* Cu2GaBS4 in I-4, no. 82: MACE-MPA-0+D3(BJ) (machine-learned potential) atomic volume 16 Å^3/atom